Simulation summary

amorphous SiO2 with 4.1 OH per nm², band of the antisymmetric C-H stretch of CH3 bonded to N (the higher in wavenumber of 2 such; 2 modes per cell) at the reacting site before the step O-H* + (O)2Hf(C5H5)(NMe2)* → (O)3Hf(C5H5)* + HNMe2 (earlier: HfCp(NMe2)3 binds at O-H and loses NMe2 as HNMe2, then the grafted group loses NMe2 as HNMe2 to another O-H), 1.5 nm² cell by rev-vdW-DF2 (remark: one small patch, and a learned potential made the glass) -> average length of the stretching bonds 1.104 Å